Computed values

Formula; System; Theory; Remark; Reaction enthalpy at 298 K [eV]
reaction Rh(EtCp)(chd)(g) + 2 chd(g) → Rh(s) + 3 C6H6(g) + 7/2 C2H2(g) + 4 H2(g); chd: 1,3-cyclohexadiene; ωB97M-V with measured sublimation enthalpies; this method missed its lab check; 6.68
reaction Co(acac)2(g) + 2 SiH3CH3(g) → CoSi2(s) + 2 CH3CCH(g) + C2H4(g) + 2 HCHO(g) + 2 CO(g) + 5 H2(g); acac: acetylacetonate; ωB97M-V with measured sublimation enthalpies and rev-vdW-DF2's formation energy of the solid; this method missed its lab check; 7.44
reaction 3 Rh(Me-amd)(CO)2(g) + 2 Si2H6(g) → Rh3Si4(s) + 3 CH3NCCH2(g) + 3 HCN(g) + 6 CO(g) + 21/2 H2(g); Me-amd: N,N'-dimethylacetamidinate; ωB97M(2) with measured sublimation enthalpies and rev-vdW-DF2's formation energy of the solid; the same calculation in ωB97M-V missed its lab check; 4.83
reaction Mo(CH2CHCH2)Cp(CO)2(g) + 21/2 O2(g) → Mo(s) + 8 CO2(g) + 2 CO(g) + 5 H2O(g); -; ωB97M-V with measured sublimation enthalpies; this method missed its lab check; -45.38